Crystal	Space group	Case	Method	Result	experiment
C6H4B2N2SeCl6	C2/c	-	r²SCAN+rVV10	lattice energy U_L 154.3 kJ/mol	-
CaSnO2	Pmmn	-	r²SCAN+rVV10	total magnetic moment per atom 0.0 μ_B/atom	-
Y4SbTe3	Cmmm	-	r2SCAN	total magnetic moment per atom 0.0 μ_B/atom	-
Pt3Bi4Te2	P21	-	r²SCAN+rVV10	B_0 99 GPa	-
Mg2Zr2Ag	I4/mmm	-	r2SCAN	total magnetic moment per atom 0.0 μ_B/atom	-
ScO2	C2/m	-	r2SCAN	mass density 4.04 g/cm3; energy relative to competing phases 77 meV atom⁻¹; cohesive energy of the solid 6.38 eV atom⁻¹	-
YPd4Au7	P-1	-	r2SCAN	total magnetic moment per atom 0.0 μ_B/atom	-
SrMg5Ge2	Immm	carbon interstitial defect	r2SCAN	C binding energy (one added atom) -1.11 eV; relaxation volume of one C interstitial 6.2 Å3; ΔM_tot of the cell on adding one C atom 0.00 Bohr magnetons	-
orthorhombic GeS	-	-	r²SCAN+rVV10	hydrogenic acceptor ionization energy E_A 55.5 meV; effective Bohr radius of a hydrogenic acceptor 7.1 Å; effective static dielectric constant seen by a point charge 18.1	-
Pd7In	I4/mmm	(112) surface	r2SCAN	surface energy σ 1.6 J m⁻²	-
Bi2GeO5	Cmc21	-	HSE06	calculated minimum vertical gap between the valence and conduction bands 3.89 eV	Bi2GeO5 (orthorhombic, Cmc21): optical gap 3.35 eV (powder, nanostructure, from absorption edge near 370 nm, nanosheet microflowers, UV-vis diffuse reflectance)
GaAlSb2	R3m	-	HSE06	calculated band-gap energy 1.0 eV	-